First-principles data

crystal; symmetry; theory; mean density of states in a window of roughly ±0.2 eV centred on EF [states/eV per atom]
Sc3AgGa2; P4/mmm; rev-vdW-DF2; 0.798